InGaZnO₄ (amorphous, quench rate = 3 K/ps), O atom (bonded to 1 In, 1 Ga and 1 Zn; 3.14 Å from the defect) at an O vacancy (charge 0; the missing O was bonded to 3 In; nearest metals In at 1.9 Å, In at 2.0 Å, In at 2.1 Å, Zn at 2.9 Å and Ga at 3.4 Å) by LAK on r2SCAN geometries (remark: such values missed their lab check; a learned potential made the glass) -> ¹⁷O quadrupolar coupling constant C_Q 3.66 MHz